Ir1 Ti1 (space group Pm-3m) by PBEsol+DMFT -> calculated band-gap energy 0.00 eV; vs expt.: Ir1 Ti1 (phase not stated): band gap = 0 eV (a metal, no gap)
Ga1 Nb4 S8 (space group F-43m) by vdW-DF-cx -> density of states N(E) averaged over approximately E_F ± 0.4 eV 0.516 states/eV per atom